Simulation summary

compound  symmetry  functional  electron λ_mfp(300 K) [nm]
LaCoGe3  I4mm  phonons alone in PBEsol, at 300 K  8.6
Pd3PbBiS2  R-3m, rhombohedral  phonons alone in PBEsol, at 300 K  5.2
Zr5Pb3O  P63/mcm, hexagonal  phonons alone in r2SCAN, at 300 K  2.6
scandium monoarsenide (ScAs)  P63/mmc, hexagonal  phonons alone in PBEsol, at 300 K  21.2
SrRh2Si2  I4/mmm  phonons alone in PBEsol, at 300 K  14.0
TaH  Cccm  phonons alone in PBEsol, at 300 K  14.9
Ac4Sb3Br  Pm-3m, cubic  phonons alone in PBEsol, at 300 K  7.0
MgIr4Al3  P4/mmm  phonons alone in PBEsol, at 300 K  100.1
RhCuH2  R-3m  phonons alone in PBEsol, at 300 K  7.4
C15 Laves phase BaPt2  -  phonons alone in PBEsol, at 300 K  8.1
CaNiBN  P4/nmm  phonons alone in PBEsol, at 300 K  12.4
PtTl  P63/mmc  phonons alone in PBEsol, at 300 K  22.0
SrCu2GeAs  I4mm  phonons alone in PBEsol, at 300 K  11.8
LuSi  Cmcm  phonons alone in PBEsol, at 300 K  9.1
CeSi5  Immm, orthorhombic  phonons alone in PBEsol, at 300 K  8.3
CsPt4P2  Cmmm  phonons alone in PBEsol, at 300 K  8.4
V2CP MAX phase  -  phonons alone in r2SCAN, at 300 K  6.9
LaMgRhIn4  P4/mmm, tetragonal  phonons alone in PBEsol, at 300 K  11.6
Ni3HgBiS2  R-3m, rhombohedral  phonons alone in PBEsol, at 300 K  5.7
Pt3InAl2  P6/mmm  phonons alone in PBEsol, at 300 K  13.8
LaCoIn5  P4/mmm  phonons alone in PBEsol, at 300 K  13.2
L12 NbRh3  -  phonons alone in PBEsol, at 300 K  13.3
Li6SiAs  P4/mmm, tetragonal  phonons alone in PBEsol, at 300 K  11.8
V2GeC  P63/mmc, hexagonal  phonons alone in r2SCAN, at 300 K  4.6